Computed values

Formula & Space group & System & Method & Result \\
\hline
(PBrCl$_{2}$)(POCl$_{3}$) & P$\bar{1}$ & - & r²SCAN+D4 & density ρ 2.28 g/cm^3; E$_{compound}$ − E$_{competing}$ phases 8 meV per atom \\
PbThOSe$_{2}$ & P4/nmm & - & r²SCAN+rVV10 & formation energy per atom -2.16 eV atom⁻¹ \\
BaMnSb$_{2}$ & P4/nmm & - & DFT-PBE & density ρ 5.93 g/cm^3; E$_{compound}$ − E$_{competing}$ phases 17 meV per atom; cohesive energy 3.34 eV atom⁻¹; electronic DOS g(E$_{F}$) 0.11 per eV per atom \\
tetragonal B2CCeFe2 & I4/mmm, No. 139 & no spin & DFT-r2SCAN & formation energy per atom -0.14 eV atom⁻¹ \\
orthorhombic NaTmYb2O4 & Cmmm & - & DFT-r2SCAN & volume 13.4 Å3/atom \\
MnNiP & P$\bar{6}$2m & - & DFT (LDA) & formation energy per atom -0.50 eV atom⁻¹ \\
V$_{2}$F$_{5}$ & C2/c & - & r²SCAN+rVV10 & formation energy per atom -3.20 eV atom⁻¹ \\
KMn$_{2}$AsS & Cmcm & - & DFT-r2SCAN & largest atom-resolved magnetic moment 3.91 μB; magnetic polarization J 0.00 T; energy change from FM to the most stable non-FM ordering -492.9 meV per magnetic atom \\
K$_{3}$OsN$_{3}$ & Cmcm & - & DFT-r2SCAN & density ρ 3.82 g/cm^3; E$_{compound}$ − E$_{competing}$ phases -160 meV per atom; cohesive energy 3.87 eV atom⁻¹ \\
Sr$_{3}$Pb$_{2}$Mn$_{5}$O$_{15}$ & R$\bar{3}$m & - & r²SCAN+U & formation energy per atom -2.17 eV atom⁻¹ \\
Li$_{3}$Lu$_{2}$Cl$_{9}$ & P1 & - & r²SCAN+rVV10 & volume 22.2 Å3/atom \\
Y$_{2}$FeGa$_{6}$ & Fm$\bar{3}$m & - & DFT-PBE & total magnetic moment per atom 0.18 μB per atom \\
CeB4C2 & I4/mmm & - & DFT-PBE & density ρ 5.82 g/cm^3; E$_{compound}$ − E$_{competing}$ phases 245 meV per atom; cohesive energy 6.64 eV atom⁻¹; electronic DOS g(E$_{F}$) 0.45 per eV per atom \\
NiMn2SbO6 & P1 & - & r²SCAN+U & volume 10.9 Å3/atom \\
Th$_{3}$Pt$_{3}$Sb$_{4}$ & I$\bar{4}$3d & - & DFT-r2SCAN & total magnetic moment per atom 0.00 μB per atom \\
LuCd$_{2}$TaO$_{6}$ & C2/m & - & r²SCANh & formation energy per atom -2.58 eV atom⁻¹ \\
MgSiTe3 & Pcca & - & r²SCAN+rVV10 & formation energy per atom -0.42 eV atom⁻¹ \\
WBO$_{4}$ & I4$_{1}$/amd & - & DFT-r2SCAN & formation energy per atom -2.27 eV atom⁻¹ \\
orthorhombic K3LuSb2 & Ibam & - & DFT-r2SCAN & theoretical band gap E$_{g}$ 1.51 eV \\
CeGdNiCu & Amm2 & - & DFT-r2SCAN & shear modulus 18 GPa; Young's modulus E 50 GPa \\
Mo$_{3}$Te$_{6}$Br & P$\bar{6}$2m & - & r²SCAN+rVV10 & density ρ 6.41 g/cm^3; E$_{compound}$ − E$_{competing}$ phases 126 meV per atom; cohesive energy 3.67 eV atom⁻¹; electronic DOS g(E$_{F}$) 0.58 per eV per atom \\
KCaO$_{6}$(O$_{2}$) & I$\bar{4}$c2 & - & DFT-r2SCAN & volume 17.1 Å3/atom \\
OsPS & P2$_{1}$/c & - & DFT-r2SCAN & theoretical band gap E$_{g}$ 0.88 eV \\
CsCuWSe$_{4}$ & P4/n & - & r²SCAN+rVV10 & density ρ 5.73 g/cm^3; E$_{compound}$ − E$_{competing}$ phases -19 meV per atom; cohesive energy 4.17 eV atom⁻¹ \\